First-principles data

non-crystalline SiCN hydrogenated to 39 at.% H (cell formula Si36N22C28H54), reaction Si-C + CH3OH → Si-OCH3 + H-C of one molecule with one Si-C bond, attack at the Si of one SiN2C2 unit, 1.92 Å bond picked for low saddle-point energy, leaving C attached to 1 H and 3 Si at 93°, 102° and 146° to this bond by transition-state theory on r²SCAN+rVV10 (remark: not checked against measurements; the glass is a bond-switching model; no tunnelling or back reaction) => log₁₀ A (pre-exponential factor A in s⁻¹, with zero-point correction, 25 °C) 12.9, log10 of the first-order rate constant in s⁻¹ at 400 °C for a molecule adjacent to the bond 4.8, log10 per-bond rate (s⁻¹, equilibrated with 1 bar of gas, 400 °C) 2.2, log₁₀ A (pre-exponential factor A in s⁻¹, with zero-point correction, 400 °C) 11.8, log10 of the first-order rate constant in s⁻¹ at 900 °C for a molecule adjacent to the bond 7.5, log10 per-bond rate (s⁻¹, equilibrated with 1 bar of gas, 900 °C) 3.4
SiO2 glass, reaction Si-O + H2O → Si-OH + H-O of one molecule with one Si-O bond, a single typical 1.63 Å bond between the attacked Si (bound to 4 O) and the leaving O (bound to 2 Si, bond angle 126°) by transition-state theory on r²SCAN+rVV10 (remark: not checked against measurements; a learned potential made the glass; no tunnelling or back reaction) => log₁₀ A (pre-exponential factor A in s⁻¹, with zero-point correction, 25 °C) 13.5, log10 of the first-order rate constant in s⁻¹ at 400 °C for a molecule adjacent to the bond -1.1, log10 per-bond rate (s⁻¹, equilibrated with 1 bar of gas, 400 °C) -4.9, log₁₀ A (pre-exponential factor A in s⁻¹, with zero-point correction, 400 °C) 12.6, log10 of the first-order rate constant in s⁻¹ at 900 °C for a molecule adjacent to the bond 4.4, log10 per-bond rate (s⁻¹, equilibrated with 1 bar of gas, 900 °C) -0.6
amorphous organosilicate dielectric (SiCOH) averaging 0.67 methyl groups per silicon atom (simulated as Si27C18O45H54), reaction Si-CH3 + H2S → Si-SH + CH4 of one molecule with one Si-CH3 bond, for one representative 1.85 Å Si–C bond, attacked Si coordinated by 3 O and 1 C, leaving C by 3 H and 1 Si, at 108°, 112° and 113° to the breaking bond by transition-state theory on r²SCAN+rVV10 (remark: not checked against measurements; the glass is a bond-switching model; no tunnelling or back reaction) => log₁₀ A (pre-exponential factor A in s⁻¹, with zero-point correction, 900 °C) 11.7
amorphous hydrogenated silicon carbide (a-SiC:H) containing 42 at.% hydrogen (Si40C44H60 model), reaction Si-Si + H2 → Si-H + H-Si of one molecule with one Si-Si bond, at one representative 2.41 Å bond, attacked Si coordinated to 3 C and 1 Si, leaving Si coordinated to 3 C and 1 Si at 100°, 104° and 118° to that bond by transition-state theory on r²SCAN+rVV10 (remark: not checked against measurements; the glass is a bond-switching model; other bonds change too; the highest of 4 saddles; the molecule is no longer intact at the start; the search may have missed a lower form; no tunnelling or back reaction) => log₁₀ A (pre-exponential factor A in s⁻¹, with zero-point correction, 25 °C) 14.8, log10 of the first-order rate constant in s⁻¹ at 400 °C for a molecule adjacent to the bond -2.1, log₁₀ A (pre-exponential factor A in s⁻¹, with zero-point correction, 400 °C) 14.1, log10 of the first-order rate constant in s⁻¹ at 900 °C for a molecule adjacent to the bond 4.6, log₁₀ A (pre-exponential factor A in s⁻¹, with zero-point correction, 900 °C) 13.9
phosphosilicate glass with one P to eight Si (modelled as Si32P4O74), reaction P=O + NH3 → P(NH2)-OH of one molecule with one P=O bond, at one 1.46 Å bond picked as typical, with the attacked P bonded to O at 1.46, O at 1.55, O at 1.57 and O at 1.58 Å, and the double bond's O to 1 P by transition-state theory on r²SCAN+rVV10 (remark: not checked against measurements; the glass is a bond-switching model; other bonds change too; includes the molecule's move from another atom, where it may react more easily; no tunnelling or back reaction) => log₁₀ A (pre-exponential factor A in s⁻¹, with zero-point correction, 25 °C) 15.4, log10 of the first-order rate constant in s⁻¹ at 400 °C for a molecule adjacent to the bond 1.7, log₁₀ A (pre-exponential factor A in s⁻¹, with zero-point correction, 400 °C) 14.0, log10 of the first-order rate constant in s⁻¹ at 900 °C for a molecule adjacent to the bond 6.6, log₁₀ A (pre-exponential factor A in s⁻¹, with zero-point correction, 900 °C) 13.7
organosilicate glass (SiCOH) with CH2 as a quarter of its bridges (modelled as Si32C16O48H32), reaction Si-C + HF → Si-F + H-C of one molecule with one Si-C bond, at one 1.85 Å bond picked for a low transition state, with the attacked Si bonded to 2 O and 2 C, and the leaving C to 2 H and 2 Si at angles of 107°, 108° and 120° to the bond by transition-state theory on r²SCAN+rVV10 (remark: not checked against measurements; the glass is a bond-switching model; no tunnelling or back reaction) => log₁₀ A (pre-exponential factor A in s⁻¹, with zero-point correction, 25 °C) 13.5, log10 of the first-order rate constant in s⁻¹ at 400 °C for a molecule adjacent to the bond 0.7, log10 per-bond rate (s⁻¹, equilibrated with 1 bar of gas, 400 °C) -2.3, log₁₀ A (pre-exponential factor A in s⁻¹, with zero-point correction, 400 °C) 12.7, log10 of the first-order rate constant in s⁻¹ at 900 °C for a molecule adjacent to the bond 5.5, log10 per-bond rate (s⁻¹, equilibrated with 1 bar of gas, 900 °C) 1.1
carbon-doped oxide (SiCOH) with one CH3 per Si (amorphous Si22C22O33H66 model), reaction Si-CH3 + NH3 → Si-NH2 + CH4 of one molecule with one Si-CH3 bond, for one representative 1.84 Å Si–C bond, attacked Si coordinated by 3 O and 1 C, leaving C by 3 H and 1 Si, at 109°, 111° and 113° to the breaking bond by transition-state theory on r²SCAN+rVV10 (remark: not checked against measurements; the glass is a bond-switching model; other bonds change too; includes the molecule's move from another atom, where it may react more easily; no tunnelling or back reaction) => log₁₀ A (pre-exponential factor A in s⁻¹, with zero-point correction, 25 °C) 16.6, log10 of the first-order rate constant in s⁻¹ at 400 °C for a molecule adjacent to the bond 0.8, log₁₀ A (pre-exponential factor A in s⁻¹, with zero-point correction, 400 °C) 15.0, log10 of the first-order rate constant in s⁻¹ at 900 °C for a molecule adjacent to the bond 6.5, log₁₀ A (pre-exponential factor A in s⁻¹, with zero-point correction, 900 °C) 14.6
a-SiN:H with 20 at.% H (Si44N62H26 model), reaction Si-H + H2 → Si-H + H2 of one molecule with one Si-H bond, for one reaction site picked to give a low-energy product, where H bonded to 1 Si is displaced from Si bonded to 1 H and 3 N, breaking a 1.47 Å bond by transition-state theory on r²SCAN+rVV10 (remark: not checked against measurements; the glass is a bond-switching model; other bonds change too; no tunnelling or back reaction) => log₁₀ A (pre-exponential factor A in s⁻¹, with zero-point correction, 25 °C) 9.8, log10 of the first-order rate constant in s⁻¹ at 400 °C for a molecule adjacent to the bond -9.4, log10 per-bond rate (s⁻¹, equilibrated with 1 bar of gas, 400 °C) -11.7, log₁₀ A (pre-exponential factor A in s⁻¹, with zero-point correction, 400 °C) 9.7, log10 of the first-order rate constant in s⁻¹ at 900 °C for a molecule adjacent to the bond -1.5, log10 per-bond rate (s⁻¹, equilibrated with 1 bar of gas, 900 °C) -3.8